Simulation summary

## triclinic Ta2WO8 (tantalum tungsten oxide) (P1), in the V2WO8 lattice
r2SCAN results
computed energy gap: 0.65 eV

## tetragonal Co-Nb compound CoNb6 (I4/mmm), ε_[001] = -0.75%, uniaxial
PBEsol results
computed energy gap: 0.00 eV